Calculated properties

Q: What does r2SCAN give for Li2Sr3CaY2Mg10N12 (P3m1)?
A: The magnetic moment is 0.00 μB per atom.

Task: estimate the r2SCAN result for NaGaSi2O6 (Pbca).
Answer: shear modulus 78 GPa and Young's modulus 196 GPa

Q: What does r2SCAN give for the (0001) surface of MgPdTeO6 (P321)?
A: The surface energy is 1.17 J/m².

Task: estimate the r²SCAN+rVV10 result for tetragonal Ca3Mg2RuO3 (calcium magnesium ruthenium oxide) (No. 123).
Answer: density 4.00 g/cm³, cohesive energy 4.95 eV/atom and states at Fermi level 0.27 per eV per atom